Calculated properties

Formula	Case	Theory	Remark	Result
the gas-phase reaction Sc(MeCp)3 → Sc(cyclo[C(CH2)CHCHCHCH])(MeCp) + MeCpH	MeCpH: 1-methylcyclopentadiene	ωB97M-V//PBE0-D3(BJ)	not checked against measurements	molar reaction enthalpy at 298 K 202.5 kJ mol⁻¹
gas-phase reaction InH2(vinyl) → InH3 + C2H2	-	CCSD(T)//PBE0-D3(BJ)	not checked against measurements	enthalpy change of the reaction at 298 K 155.2 kJ mol⁻¹